DFT results

DFT (PBEsol) gives Pd5Ag2Cu (I4/mmm) a lowest optical phonon at the zone centre (negative if imaginary) of 76.52 cm⁻¹, a resistivity from phonons at 300 K (in the basal plane) of 4.359 μΩ cm, a resistivity from phonons at 300 K (along c) of 5.580 μΩ cm, an electron-phonon coupling constant λ of 0.165 and an electrons' mean free path at 300 K of 22.33 nm. DFT (PBEsol) gives Al5PAs3Sb (Imm2) a lowest optical phonon at the zone centre (negative if imaginary) of 57.85 cm⁻¹. mTASK gives Mo3S2Se3Te (Cm) a theoretical smallest direct gap of 1.651 eV. N12-SX gives Ca2AuSb (I4/mmm) a volume of 26.1 Å³/atom.